With hybrid DFT (HSE06), we obtain for Sc2Al3SiGe (space group #2) (+4.5% (001) biaxial strain) a density of states within about 0.4 eV of the Fermi level of 0.270 states/eV per atom.
With r²SCAN+rVV10, we obtain for VSiSe (space group P4/nmm) (on the lattice of NbSiSe) a mean distance to the nearest neighbour of 2.538 Å and a mean distance from the V site to its 8 nearest neighbours of 2.596 Å.